Computed values

* monoclinic Al$_2$In in C2/m, monoclinic: GGA-PBEsol polycrystalline longitudinal sound velocity 3.969 km/s, aggregate shear-wave velocity V$_S$ 1.603 km/s, elastic Debye temperature θ$_D$ 200.3 K